DFT results

ordered YTe0.5Se0.5 [#160], +1.5% uniaxial deformation along [11-20], cell otherwise fixed by HSE12s -> calculated energy band gap 0.00 eV
Na3AsSe4 [#217] by PBEsol -> calculated energy band gap 0.37 eV
Au2SiSb [#160], in the unit cell of Au2GaSb by HSE06 -> calculated energy band gap 0.00 eV
BiSb3Se4Te2 [#8] by r2SCAN+rVV10 -> calculated energy band gap 0.49 eV
TaNbS2 [P-31m] by LDA -> calculated energy band gap 0.00 eV
ordered Cd0.6Zn0.4Se0.4S0.4Te0.2 [#44] by PBEsol0 -> calculated energy band gap 1.99 eV
AlBNP [#25], -3% biaxial (010) strain at constant perpendicular cell length by PBEsol -> calculated energy band gap 0.00 eV
Pb2CdTeO6 [#225] by mBEEF -> calculated energy band gap 2.23 eV